Calculated properties

Task: estimate the PBEsol result for SnSi2Ge3 (C2/m) (remark: without LO-TO splitting).
Answer: maximum zone-center phonon frequency (no LO-TO splitting) 443 cm^-1

Q: What does rigid-ion Morse (force field) give for NiSiO3 (C2/c) (remark: without LO-TO splitting)?
A: The maximum zone-center phonon frequency (no LO-TO splitting) is 1011 cm^-1.

Task: estimate the PET-OMat-S (machine-learned potential) result for MgSc2N (P63/mmc) (remark: without LO-TO splitting).
Answer: maximum zone-center phonon frequency (no LO-TO splitting) 464 cm^-1

Q: What does EAM (force field) give for CoMo2W2 (Cm) (remark: without LO-TO splitting)?
A: The maximum zone-center phonon frequency (no LO-TO splitting) is 249 cm^-1.

Task: estimate the SevenNet-0 (machine-learned potential) result for Pt3CoFe2 (Cmmm) (remark: without LO-TO splitting).
Answer: maximum zone-center phonon frequency (no LO-TO splitting) 231 cm^-1

Q: What does SevenNet-0 (machine-learned potential) give for VTiO4 (C2221) (remark: without LO-TO splitting)?
A: The maximum zone-center phonon frequency (no LO-TO splitting) is 768 cm^-1.

Q: What does MACE-MPA-0 (machine-learned potential) give for Mo4W5Nb (P4/mmm) (remark: without LO-TO splitting)?
A: The maximum zone-center phonon frequency (no LO-TO splitting) is 263 cm^-1.

Task: estimate the SevenNet-l3i5 (machine-learned potential) result for CuNiRu2 (P4/mmm) (remark: without LO-TO splitting).
Answer: maximum zone-center phonon frequency (no LO-TO splitting) 273 cm^-1